Calculated properties

When Cs4CdC16 [P-3m1] (wavelength: 633, thickness: 10) is calculated with PBEsol, for the best-conducting or the mean polarisation, the lowest plasmon resonance energy (max-conductivity or avg. polarization) is 2.10 eV.
We ran r2SCAN, for the best-conducting or the mean polarisation on Mg2PdCd [Fm-3m] and found that its lowest plasmon resonance energy (max-conductivity or avg. polarization) is 11.11 eV.
When HfSbTe [P4/nmm] is calculated with r2SCAN+D4, for the best-conducting or the mean polarisation, the lowest plasmon resonance energy (max-conductivity or avg. polarization) is 17.76 eV.
When Cr3C2 [Cmcm] (wavelength: 633, thickness: 10) is calculated with PBEsol, for the best-conducting or the mean polarisation, the lowest plasmon resonance energy (max-conductivity or avg. polarization) is 12.11 eV.
We ran r2SCAN, for the best-conducting or the mean polarisation on Pt3CuAl8 [P4/mmm] and found that its lowest plasmon resonance energy (max-conductivity or avg. polarization) is 17.51 eV.
When BaPd2Si2 [I4/mmm] is calculated with r2SCAN, for the best-conducting or the mean polarisation, the lowest plasmon resonance energy (max-conductivity or avg. polarization) is 11.90 eV.
We ran r2SCAN, for the best-conducting or the mean polarisation on CaMg2Pt2 [I4/mmm] and found that its lowest plasmon resonance energy (max-conductivity or avg. polarization) is 7.60 eV.
We ran r2SCAN+rVV10, for the best-conducting or the mean polarisation on SbTe2 [P-3m1] and found that its lowest plasmon resonance energy (max-conductivity or avg. polarization) is 6.61 eV.
When HgIn2NbF6 [R-3] is calculated with r2SCAN+rVV10, for the best-conducting or the mean polarisation, the lowest plasmon resonance energy (max-conductivity or avg. polarization) is 4.93 eV.
When TlPo2 [I4/mmm] is calculated with r2SCAN+rVV10, for the best-conducting or the mean polarisation, the lowest plasmon resonance energy (max-conductivity or avg. polarization) is 2.76 eV.
When LuRh [Pm-3m] is calculated with r2SCAN, for the best-conducting or the mean polarisation, the lowest plasmon resonance energy (max-conductivity or avg. polarization) is 11.64 eV.
We ran r2SCAN, for the best-conducting or the mean polarisation on Sc2Ni4Pd2B [P4/mmm] and found that its lowest plasmon resonance energy (max-conductivity or avg. polarization) is 13.24 eV.
When BaSrPt2P2 [P-3m1] is calculated with r2SCAN+rVV10, for the best-conducting or the mean polarisation, the lowest plasmon resonance energy (max-conductivity or avg. polarization) is 3.23 eV.
We ran r2SCAN+rVV10, for the best-conducting or the mean polarisation on Cs3PtAu2 [P63/mmc] and found that its lowest plasmon resonance energy (max-conductivity or avg. polarization) is 4.71 eV.
We ran PBEsol, for the best-conducting or the mean polarisation on PdAlSi [F-43m] (wavelength: 633, thickness: 10) and found that its lowest plasmon resonance energy (max-conductivity or avg. polarization) is 17.69 eV.
We ran r2SCAN, for the best-conducting or the mean polarisation on SrPt2Sb2 [P4/nmm] and found that its lowest plasmon resonance energy (max-conductivity or avg. polarization) is 14.49 eV.